Calculated properties

[rVV10] trigonal Ge2VPS5 in P3m1: net magnetic moment μ = 0.2 μ_B/atom
[DFT-r2SCAN] hexagonal Mg4FeGaO7 in P63/mmc: net magnetic moment μ = 0.4 μ_B/atom
[DFT-PBEsol] MoZrTaTe6, 2D sheet: net magnetic moment μ = 0.0 μ_B/atom
[DFT-PBEsol] orthorhombic Co2FeAl in Cmmm, Cmmm-ordered, unlike-pair fraction 67%: net magnetic moment μ = 1.2 μ_B/atom; vs lab value: Co2FeAl (Heusler, Fm-3m): saturation moment per atom = 1.3 μB (polycrystal, 4.2 K, SQUID magnetometry)
[rSCAN] CrTiHfN3 in Imm2, +2% biaxial strain in the (001) plane, other dimensions held: net magnetic moment μ = 0.4 μ_B/atom
[DFT-PBEsol] CaLaRu2O6 in Fm-3m: net magnetic moment μ = 0.3 μ_B/atom
[DFT-r2SCAN] NiRu in P4/mmm, on the lattice of NiFe: net magnetic moment μ = 0.0 μ_B/atom
[DFT-PBE] tetragonal ScMn5Sn2C2 in I4/mmm: net magnetic moment μ = 1.5 μ_B/atom